Formula	Case	Theory	Remark	Lower limit of log10 of the uptake-rate ratio Mo(110)/Ta2O5 at 400 °C	log10(uptake rate on Mo(110) / uptake rate on Ta2O5) at 400 °C, upper limit
Mo(110) (clean) vs. a-Ta2O5 (4.7 OH nm⁻²)	initial uptake of MoO2Cl2 after the inhibitor ethanol (100 Pa; a layer with a one-molecule gap in each cell wherever it stays), 10 Pa precursor partial pressure	transition-state theory on optB88-vdW//r²SCAN+rVV10 (no better than guessing on published processes)	r2SCAN+rVV10 missed its lab check on sticking probabilities; first steps on ideal surfaces, not a film's selectivity; one patch of a glass that a learned potential made; the limits are for a further step that takes 1 s or no time; the slab has a lower form; this approach missed its lab check on selectivity; uptake on Mo(110) is rough; uptake on Ta2O5 is rough	0.1	1.2